| Formula | Symmetry | System | Method | Remark | Result |
|---|---|---|---|---|---|
| Pt$_5$ScP | P4/mmm | V$_{Sc}$[0], 28-atom supercell | r2SCAN-L | - | density of states within about 0.4 eV of the Fermi level 0.374 states/eV per atom |
| Li2UN2 | P-3m1 | neutral Li-on-U antisite, 30-atom cell, from the pure elements | SCAN+rVV10 | doubtful: it includes the strain energy of another functional's geometry | formation energy -1.1 eV |
| GaCs$_3$P$_2$ | P2$_1$/c | Cd$_{Ga}$ (site 1 of 2), 1/8 substitution | DFT (r2SCAN) | doubtful | substitution energy 1.4 eV |
| YLa$_3$Te$_4$O$_4$ | C2 | - | SevenNet-0 (machine-learned potential) | - | volume 23 Å³ per atom |